| Formula | Space group | Case | Method | Remark | Formation energy per atom [eV/atom] | measured |
|---|---|---|---|---|---|---|
| Hf$_3$TiC$_2$N$_2$ | P4mm | - | vdW-DF-C09 | doubtful: it includes the strain energy of another functional's geometry | -1.65 | - |
| Pb$_3$Si$_2$C$_3$ | P3m1 | - | LDA | - | 0.53 | - |
| MgZn$_2$O$_3$ | Imm2 | - | PBE | - | -1.81 | - |
| AgAuSn | I4mm | - | PET-OMat-S (machine-learned potential) | - | -0.08 | - |
| BaTaSbO$_6$ | P312 | - | SevenNet-0 (machine-learned potential) | - | -2.48 | - |
| ReSTe | F$\bar{4}$3m | - | PBE | doubtful: it includes the strain energy of another functional's geometry | -0.41 | - |
| Lu$_2$GeSiO$_7$ | Cm | - | SCAN | doubtful: it includes the strain energy of another functional's geometry | -3.26 | - |
| Hf$_2$ZrSe$_3$Te$_3$ | Cm | - | r2SCAN+rVV10 | - | -1.28 | - |
| W4S3Se2Te3 | Pm | - | r2SCAN | doubtful: it includes the strain energy of another functional's geometry | -0.47 | - |
| Hf$_2$ZrS$_4$Se$_2$ | C2/m | isolated sheet, layer count 1 | PET-OMAD-S+D3(BJ) (machine-learned potential) | - | -1.42 | - |
| rock-salt HfN | - | - | PBEsol | doubtful: it includes the strain energy of another functional's geometry | -1.97 | formation enthalpy -369.4 kJ/mol (NaCl type) |
| LiAgF$_4$ | P2$_1$/c | - | r2SCAN | - | -1.85 | - |
| PdNiGe$_2$ | Pmn2$_1$ | - | PBE | - | -0.32 | - |
| VCoSi | Pnma | - | WC | doubtful: it includes the strain energy of another functional's geometry | -0.64 | - |
| Sb$_3$N$_5$ | Cmcm | - | PBEsol | doubtful | 0.49 | - |
| Sc$_6$AlIn$_3$N$_{10}$ | Pm | - | PBE | doubtful: it includes the strain energy of another functional's geometry | -1.31 | - |
| Rb$_2$In$_2$Br$_3$F$_3$ | R3m | - | PET-MAD-S 1.6 (machine-learned potential) | - | -2.08 | - |
| ZrTiPt$_2$Si$_2$ | Pmn2$_1$ | - | PET-OMat-S (machine-learned potential) | - | -1.07 | - |
| GaBAl$_2$As$_2$Sb$_2$ | Cm | - | r2SCAN | - | -0.16 | - |
| monoclinic InGaAl2O6 | Cm | - | r2SCAN+D4 | doubtful: it includes the strain energy of another functional's geometry | -2.61 | - |
| TaSnSe$_4$ | P2/m | - | PBE+D3(BJ) | - | -0.54 | - |
| IrPt$_3$Ag$_4$ | P$\bar{6}$m2 | - | PBE | - | 0.09 | - |
| ordered PdTe$_{1.75}$S$_{0.25}$ | R3 | - | PBEsol | doubtful: it includes the strain energy of another functional's geometry | -0.29 | - |
| ordered Fe$_2$As$_{0.5}$P$_{0.5}$ | P4mm | - | revPBE | not the ground state; doubtful: it includes the strain energy of another functional's geometry | -0.12 | - |